Calculated properties

- cassiterite (SnO2), cobalt-on-tin substitution, charge 0, spin 1/2, about D2h symmetry, nucleus: Sn with 6 O at 2.06 to 2.07 Å, 5.85 Å from the atom with the most spin, mean of 4 alike: HSE06 (remark: the isotropic part lacks core polarization) smallest-magnitude principal value of the ¹¹⁹Sn hyperfine tensor -2.68 MHz, ¹¹⁹Sn hyperfine A-tensor eigenvalue with the second-largest absolute value -2.71 MHz, A(¹¹⁹Sn) principal value (largest in magnitude) -2.96 MHz